DFT results

the gas-phase dissociative electron attachment e⁻ + CH3Cl → CH2Cl + H⁻ / B2GP-PLYP-D3(BJ)//ωB97X-D3(BJ) (remark: not checked against measurements) / thermochemical threshold energy at 0 K: 3.61 eV